r²SCAN+rVV10 predicts that a surface Ta atom (bonded to 10 Ta, and to O and Ru of the adsorbate; 0.1 Å above the adsorbate-free surface's top heavy atom) beside reacted RuO4 (split into ORu (on Ta) and 3 × O (on Ta)) on bare Ta(110) surface (areal coverage of 0.81 per square nanometer) (remark: other products may be lower) has a shortest bond length Ta-Ta of 2.86 Å, a longest bond length Ta-Ta of 3.37 Å, a bond length Ta-O (to the adsorbate) of 2.13 Å and a bond length Ta-Ru (to the adsorbate) of 2.52 Å.